Calculated properties

## Sc3Ga2N5 in C2/m
GGA-PBEsol results
min. optical phonon freq. at Γ (imag. as negative): 80.39 cm-1
direction-averaged optical dielectric constant: 9.685
static refractive index n(0) averaged over directions: 3.112

## rhombohedral AgCo in #166
GGA-PBEsol results
density of states within about 0.4 eV of the Fermi energy: 1.138 states/eV per atom
spin polarization around the Fermi energy: -72.53 %
maximum atom-resolved spin moment: 1.714 μ_B

## Mo6PtAl in Pm-3
GGA-PBEsol results
density of states within about 0.4 eV of the Fermi energy: 0.657 states/eV per atom

## monoclinic ordered Sc₀.₄In₀.₄Al₀.₂N(100) slab in #12, 13.7 Å thin film
GGA-PBEsol results
surface energy: 2.65 J m⁻²

## monoclinic ordered Hf₀.₅Ti₀.₅Si₂ in #6
GGA-PBEsol results
remark: doubtful
unit-cell parameter c: 7.181 angstrom

## HgCdSTe in R3m, (11-20) surface, 6.7 Å film
r²SCAN results
VBM depth below vacuum: 5.53 eV

## CaBr2, sheet
HSE results
VBM depth below vacuum: 8.47 eV

## orthorhombic Ir₂O₈RuW in #65, neutral W-on-Ir antisite defect (W_Ir), 24-atom supercell, referenced to the pure elements
LAK results
remark: doubtful: it includes the strain energy of another functional's geometry
formation enthalpy: -3.01 eV

## orthorhombic O₄TaTi in #65, Sb atom occupying a Ta lattice site (Sb_Ta), biaxial ε∥ = -1% on (100) ≡ {110}_tet, doping level 1/4
MACE-MPA-0 (machine-learned potential) results
ΔE_sub: 4.41 eV

## orthorhombic Al₃CuPtTi(010) slab in #38, 5.5 Å thin film
GGA-PBEsol results
surface energy: 1.96 J m⁻²

## Fe3Co2Ni in Cmmm, neutral Fe-on-Co antisite, 24-atom cell
GGA-PBE results
mean outward relaxation of the nearest neighbours around the defect: 0.002 angstrom
greatest distance moved by any host atom: 0.014 angstrom

## tetragonal lead(II) iodide (PbI₂) in #136, (001) surface plane, 11.8 Å thin film
DFT-LDA results
VBM depth below vacuum: 6.04 eV

## MnP-type palladium monogermanide(001) slab in #62, 12.7 Å thin film
rev-vdW-DF2 results
density of states within about 0.2 eV of the Fermi energy: 0.488 states/eV per atom

## trigonal Al₃GaN₃P(112̄0) slab in #156, 4.9 Å thin film
GGA-PBEsol results
remark: doubtful: it includes the strain energy of another functional's geometry
surface energy: 1.31 J m⁻²

## trigonal CdSe₃Zn₂(112̄0) slab in #156, 4.2 Å thin film
HSE06@PBE results
VBM depth below vacuum: 6.50 eV

## tetragonal NiPtRu₂(110) slab in #99, 5.7 Å thin film
r²SCAN results
density of states within about 0.2 eV of the Fermi energy: 1.181 states/eV per atom